First-principles data

Fe₃Al₄ (I4/mmm) by r2SCAN → G 92.9 GPa, Young modulus 228 GPa, Poisson's ratio ν 0.23, theoretical density 5.14 g cm⁻³, K 140 GPa, universal elastic anisotropy index 1.2
Pd₂Zn (I4/mmm) by r2SCAN → G 56.5 GPa, Young modulus 152 GPa, Poisson's ratio ν 0.35, theoretical density 10.8 g cm⁻³, K 166 GPa, universal elastic anisotropy index 1.4